MgZn5O6 in P31m
functional: PET-OMAD-S (machine-learned potential)
directionally averaged lattice thermal conductivity κL at 300 K: 25.50 W/(m·K)
κph(300 K) perpendicular to the c axis: 23.44 W/(m·K)
κL,c(300 K): 29.61 W/(m·K)
Tr(κL)/3 at 300 K with zero isotopic mass variance: 27.57 W/(m·K)